First-principles data

We ran r2SCAN+rVV10 on the point defect Mn_Ga in GaAlSb2 [P-4m2] (alloy with an ordered atomic arrangement) and found that its distance from the Mn atom to its nearest neighbour, Sb (charge 0) is 2.66 Å, its displacement of the Mn atom from the lattice site (charge 0) is 0.02 Å, its distance from the Mn atom to its nearest neighbour, Sb (charge -1) is 2.68 Å and its displacement of the Mn atom from the lattice site (charge -1) is 0.02 Å.